Calculated properties

| crystal | system | method | remark | atoms-in-molecules (AIM) charge of the reacting O atom at the transition state [e] | atoms-in-molecules (AIM) charge of the reacting H atom at the transition state [e] | atoms-in-molecules (AIM) charge of the reacting Hf atom at the transition state [e] | atoms-in-molecules (AIM) charge of the reacting Cl atom at the transition state [e] |
|---|---|---|---|---|---|---|---|
| non-crystalline SiO2 with 4.1 surface OH groups per square nanometer | reaction O-H* + HfCl4 → O-HfCl3* + HCl at a full inhibitor layer of acetic acid (bound by AcOH + OH* → C2H3O2* + H2O; 3.4 per nm²), less one molecule per cell,, 1.45 nm² periodic slab model | r2SCAN+rVV10 | one patch of a glass that a learned potential made; the slab has a lower form | -1.50 | 0.44 | 2.55 | -0.47 |